Computed values

formula  symmetry  system  functional  remark  result
TiWSi<sub>2</sub>  P-6m2  -  GGA-PBE  -  density of electronic states g(E) within roughly 0.2 eV on either side of the Fermi level 0.467 states/eV per atom; mean carrier speed at the Fermi energy 4.369 10⁵ m/s; Hill-averaged shear modulus G<sub>H</sub> 81.59 GPa; Young's modulus (Voigt–Reuss–Hill average) 210.9 GPa; C11 220.8 GPa; C12 110.1 GPa
Ga<sub>4</sub>CuRu  Pmmm  -0.75% isotropic strain within the (001) plane  GGA-PBE  -  density of electronic states g(E) within roughly 0.2 eV on either side of the Fermi level 0.346 states/eV per atom
WTiO<sub>5</sub>  Pmc2<sub>1</sub>  -  GGA-PBE  -  formation energy from the elements -2.44 eV/atom
SnSi<sub>3</sub>O<sub>8</sub>  Cmmm  uniaxially strained by +2.4% along [100]  GGA-PBEsol  -  ε(0) 14.3
AlBAs<sub>2</sub>  I2<sub>1</sub>2<sub>1</sub>2<sub>1</sub>  uniaxially strained by -2% along [001]  MACE-MPA-0 (machine-learned potential)  -  V/N 18.3 Å³/atom
Co<sub>13</sub>Ca<sub>3</sub>B<sub>2</sub>  P6/mmm  -  GGA-PBE  -  lattice parameter a 5.069 Å; c lattice constant 10.55 Å
NiPdTi<sub>2</sub>Si<sub>4</sub>  Pm  [010], [001] shear strain component = +4.5%  GGA-PBEsol  -  average nearest-neighbor distance 2.359 Å; shortest Si–neighbor distance in the first coordination shell 2.269 Å; distance from Si to its farthest first-shell neighbor 3.039 Å
Mg2ZrTiO6  Amm2  -  rSCAN  doubtful  orientationally averaged effective hole mass (harmonic average) 1.628 m0
2H-CdI<sub>2</sub>  -  -  LDA (VWN)  doubtful: it includes the strain energy of another functional's geometry  total-energy difference E − E_R-3m 0.03 meV atom⁻¹
Y3Al5N8  Cm  -  PET-OMat-S (machine-learned potential)  without LO-TO splitting  maximum zone-center phonon frequency (no LO-TO splitting) 810 cm^-1
ScGe<sub>2</sub>SbSe<sub>5</sub>  -  2D form, biaxial in-plane strain ε = +1.5%  GGA-PBEsol  doubtful  E<sub>vac</sub> − E<sub>VBM</sub> 5.07 eV
Cd3CTe  Pmmm  at 4 GPa  LDA (VWN)  -  calculated bandgap 0.00 eV